Simulation summary

## O₂ on O/Ir(111) at an O precoverage of 9.7 atoms/nm², in-plane cell area 1.03 nm²
rev-vdW-DF2 results
remark: the layer rearranges into a higher form than its reference, and a lower one may exist; the search may have missed a lower arrangement of the layer
minimum bond length from adsorbed-species oxygen to surface iridium: 1.99 Å
intramolecular O–O bond length of the adsorbed species: 1.40 Å